Calculations on a perovskite (SrTiO3)_4 cell with 1 O missing and Na occupying 2 of the Sr positions (most stable arrangement identified, unstressed, Cm (No. 8), pseudo-cubic frame a ≤ b ≤ c, mechanically clamped monodomain at 0 K) with r2SCAN+rVV10 with PBEsol's Born charges and ε∞ (remark: this method missed its lab check; omits the quantum motion that keeps real SrTiO3 non-polar) yield a dielectric constant along a between fields of ±1 MV/cm of 43.0, an a-axis polarisation induced by a field of 1 MV/cm of 3.72 μC/cm2 and an a-axis stored energy density U at 1 MV/cm of 1.82 J/cm³.